{"formula": "C on Si's site near the interface of SiO2 on the polar faces of 4H-SiC", "case": "0.8 Å into the 4H-SiC from interface 1, the Si face, (0001), of 4H-SiC against SiO2, at a site bonded to 3 C + 1 O", "xc": "TASK", "remark": "one site in one model; a metastable level in HSE06; includes a wider rearrangement of the stack; its depth differs with its charge; the same calculation in HSE06 missed its lab check", "thermodynamic charge-state transition energy (+2/+1) measured from the valence band top of 4H-SiC [eV]": 0.30, "thermodynamic charge-state transition energy (+1/0) measured from the valence band top of 4H-SiC [eV]": 0.02}